Computed values

amorphous mixed oxide of indium, gallium and zinc in the atomic proportions 10:1:1, In atom (bonded to 5 O; 3.80 Å from the defect) at an O vacancy holding two H (charge 0; as two H on metals; the missing O was bonded to 2 Ga and 1 Zn; nearest metals Ga at 1.6 Å, Ga at 2.1 Å, Zn at 2.1 Å, Ga at 3.2 Å and In at 3.5 Å) by DFT (r2SCAN) (remark: not checked against measurements; a learned potential made the glass; includes a lasting rearrangement of the glass; with the core hole its sign may differ) => initial-state In 1s core-level binding energy shift relative to the In average in the defect-free film 0.10 eV, ΔE_B(In 1s, initial state) with respect to the same site in the defect-free cell -0.16 eV
(2×1)-reconstructed Si(100) surface with each dimer atom capped by one Cl, F atom (bonded to Si of the surface; 1.4 Å below the adsorbate-free surface's top heavy atom) of reacted SF4 (split into F2S (with no bond to the surface) and 2 × F (on Si)), surface concentration Γ = 0.85 nm⁻² by HSE06 ΔSCF on r2SCAN+rVV10 geometries (remark: not checked against measurements; other products may be lower) => F 1s CLS relative to gas-phase SF4 (F bonded to S, averaged over 4 atoms) -2.40 eV
reaction Co(CO)3(NO)* → Co(CO)3* + NO* on the Al/Co termination of CoAl(110) precovered by CH3 at 4.4 per nm², slab cell with a surface area of 0.91 nm² by harmonic transition-state theory on RPBE//rev-vdW-DF2 (remark: the layer rearranges into a higher form than its reference, and a lower one may exist; the barrier may be too high, as the path starts above the reactants' lowest state; the saddle has no imaginary mode on a rigid slab; may be too fast, as any rise to the separated fragments isn't counted) => log10 of the forward rate coefficient in s⁻¹ at 200 °C 6.5, log10 of the forward rate coefficient in s⁻¹ at 300 °C 7.7, log10 of the forward rate coefficient in s⁻¹ at 400 °C 8.5
electron-attachment-induced NiPr2 loss from gas-phase BCl2(NiPr2) giving BCl2⁻ by B2GP-PLYP-D3(BJ)//ωB97X-D3(BJ) (remark: not checked against measurements) => thermodynamic threshold (T = 0 K) 3.98 eV
an intermediate of the gas-phase ligand exchange TaBr5 + Al(N(CH3)2)3 → Ta(N(CH3)2)Br4 + Al(N(CH3)2)2Br, singlet, with both the old and the new bonds by ωB97M-V//ωB97X-D3(BJ) (remark: not checked against measurements) => 298 K enthalpy referenced to the isolated reactants -145.0 kJ mol⁻¹
OH-terminated α-cristobalite SiO2(101) with 4.9 single Si-OH groups per nm², band of the antisymmetric B-O stretch of OH bonded to B (one mode per cell) at the reacting site before the step B-O-H* + HfCl4 → B-O-HfCl3* + HCl (earlier: BCl3 binds at O-H and loses Cl as HCl, then H2O replaces the grafted group's Cl with OH, releasing HCl (twice)), 1.6 nm² per periodic cell by DFT-PBEsol (remark: not checked against measurements) => I_IR per cell (E ⊥ surface) 11 km/mol
the reaction HBr* → Br* + H* on Si-terminated HfSi(210) (axes b < c < a) by harmonic transition-state theory on r2SCAN+rVV10//rev-vdW-DF2 (remark: the same calculation in rev-vdW-DF2 missed its lab check on barriers; the saddle is mainly another motion than the bond's breaking) => log10 of the forward rate coefficient in s⁻¹ at 200 °C 12.9, log10 of the forward rate coefficient in s⁻¹ at 300 °C 12.9, log10 of the forward rate coefficient in s⁻¹ at 400 °C 12.9, log10 k_b (s⁻¹ per site, unit coverages) at 300 °C -0.1, reactive sticking coefficient at 300 °C (log10) 0.0
gaseous BCl2(SMe), name: dichloro(methanethiolato)borane by binary-encounter-Bethe (BEB) theory on G0W0 levels//ωB97X-D3(BJ) (remark: not checked against measurements) => total electron ionization cross section at 100 eV 14.6 Å², total electron ionization cross section at 200 eV 11.2 Å², total electron ionization cross section at 500 eV 6.36 Å², total electron ionization cross section at 1000 eV 3.81 Å²
single Cl atom inserted into amorphous W2C, mean over sampled cells, zero-point vibrations neglected by RPBE on rescaled r2SCAN geometries (remark: not checked against measurements; the glass itself settled at a saddle, which makes this unsure; for H in metallic glasses such barriers are mostly above the measured ones; a learned potential made the glass) => per-atom activation energy of the permeation coefficient with Cl2 gas as the reference state 5.49 eV
gaseous Mo(PMe3), name: (trimethylphosphine)molybdenum by binary-encounter-Bethe (BEB) theory on G0W0 levels//ωB97X-D3(BJ) (remark: not checked against measurements; a ground state's spin is unsure) => Maxwellian electron-impact ionization rate coefficient at T_e = 2 eV 4.8e-15 m³/s, Maxwellian electron-impact ionization rate coefficient at T_e = 3 eV 1.8e-14 m³/s, Maxwellian electron-impact ionization rate coefficient at T_e = 5 eV 6.3e-14 m³/s, Maxwellian electron-impact ionization rate coefficient at T_e = 10 eV 2.1e-13 m³/s
monoclinic Ga2O3, Al-on-Ga substitution neighboring a Li-on-Ga substitution, charge +1, spin 3/2, on the Ga site with 4 O at a mean 1.84 Å and the Ga site with 6 O at a mean 2.00 Å, about C1 symmetry, nucleus: O with 3 Ga at 1.85 to 2.00 Å, 4.98 Å from the atom with the most spin by hybrid DFT (HSE06) (remark: the ground state is unsure) => a_iso(¹⁷O) -12.2 MHz, A_dip(¹⁷O) (A∥ = A_iso + 2A_dip) -8.27 MHz, quadrupolar coupling constant χ of oxygen-17 3.17 MHz, electric field gradient asymmetry parameter 0.11, local spin population from Voronoi analysis 0.140 electrons, N_s↑ − N_s↓ in the atom's PAW sphere 0.005 electrons
rutile-type GeO2(110) slab with 2.8 HF per nm² adsorbed on its originally bare surface, 1.07 nm² slab cell by r2SCAN+rVV10 (remark: sensitive to the slab's thickness) => mean Bader charge per added hydrogen atom bonded to 1 O 0.65 e, mean H-O bond length for added H bonded to 1 O 0.979 Å
Ga-Zn-O in the amorphous phase (Ga:Zn at. ratio 5:1), O atom (bonded to 3 Ga at 1.84 to 1.92 Å), quenched structure 6, no defects by DFT (r2SCAN) (remark: such values missed their lab check; a learned potential made the glass) => oxygen-17 quadrupolar coupling C_Q 6.69 MHz, quadrupolar asymmetry parameter η_Q 0.25
amorphous mixed oxide of indium, gallium and zinc in the atomic proportions 1:1:4, Zn atom (bonded to 4 O; 3.71 Å from the defect) at an O vacancy with one H 3.4 Å away (charge -1; as H on metal; the missing O was bonded to 1 Ga and 2 Zn; the metals nearest to the vacant site are Zn at 1.6 Å, Zn at 1.7 Å, Zn at 2.1 Å, Zn at 2.2 Å and Zn at 3.3 Å) by DFT (r2SCAN) (remark: not checked against measurements; a learned potential made the glass; it may ionize in a larger cell; metals trap two of the electrons, and in HSE06 such forms are almost never as stable as charge +1; includes a lasting rearrangement of the glass; without the cell's charged background, about 0.2 eV higher per unit of positive charge; with the core hole its sign may differ) => initial-state Zn 1s core-level binding energy shift relative to the Zn average in the defect-free film -0.47 eV, ΔE_B(Zn 1s, initial state) with respect to the same site in the defect-free cell -0.06 eV
bare anatase TiO2(101), reaction Sn(NMe2)4 → Sn(NMe2)3* + NMe2* (dissociative adsorption), 1.16 nm² cell by r2SCAN+rVV10 (remark: crowded by its periodic images) => ΔZPE (adsorbed reactants → transition state) -0.01 eV, zero-point energy of the transition state relative to that of the isolated reactants 0.02 eV
AlH(CH3)2 on Cp-covered NiAl(110) (mixed Al/Ni termination, initially 3.7 Cp ligands per nm²), slab cell with a surface area of 1.64 nm² by rev-vdW-DF2 (remark: the layer rearranges into a higher form than its reference, and a lower one may exist) => closest Al(ads)–Ni(surf) contact 2.51 Å, nearest-neighbour distance from adsorbate Al to surface Al 2.85 Å, closest H(ads)–Ni(surf) contact 1.54 Å, length of the longest Al-C bond within the adsorbed species 2.01 Å, Al–H bond length in the adsorbate 1.89 Å